Simulation summary

tetragonal Ag2GeMgSe4 (I-4) by PET-MAD-S 1.6 (machine-learned potential) → GH 13.23 GPa, Young's modulus E in the Hill approximation 36.30 GPa, elastic modulus C11 59.20 GPa, elastic modulus C12 43.12 GPa, elastic modulus C13 41.46 GPa, elastic modulus C33 55.32 GPa